DFT results

| compound | symmetry | system | method | energy relative to the unstrained structure [meV per atom] | applied uniaxial stress (σ > 0 for tension) [GPa] |
|---|---|---|---|---|---|
| ordered W0.5Mo0.5O3 | R3m, #160 | uniaxial strain ε = +1% along [0001] | AM05 | 0.507 | 1.441 |